First-principles data

| compound | space group | theory | volume [Å³ per atom] |
|---|---|---|---|
| orthorhombic BiCu₂O₂(AsO₄) | #62 | r2SCAN+U | 12.4 |